With r²SCAN on HSE06 geometries, we obtain for Fe at an interstitial site (Fe<sub>i</sub>) in α-aluminum(III) oxide (charge +3, spin 1/2, about Ci symmetry, nucleus: Al with 6 O at 1.80 to 1.97 Å and 1 Fe at 2.27 Å, 2.27 Å from the atom with the most spin, mean of 2 alike) (remark: the isotropic part lacks core polarization) a ²⁷Al Fermi contact coupling A<sub>iso</sub> of -4.50 MHz and a ²⁷Al dipolar hyperfine coupling b (A<sub>∥</sub> = a<sub>iso</sub> + 2b) of 1.24 MHz. With DD-PBE0 on HSE06 geometries, we obtain for a vacancy of Al next to interstitial H in wurtzite AlN in P63mc (charge +1, spin 3/2, about Cs symmetry, nucleus: Al with 4 N at 1.87 to 1.89 Å, 1.89 Å from the atom with the most spin) (remark: a state with opposed spins is lower; the ground state is unsure; the isotropic part lacks core polarization) a ²⁷Al Fermi contact coupling A<sub>iso</sub> of -9.50 MHz and a ²⁷Al dipolar hyperfine coupling b (A<sub>∥</sub> = a<sub>iso</sub> + 2b) of 0.38 MHz.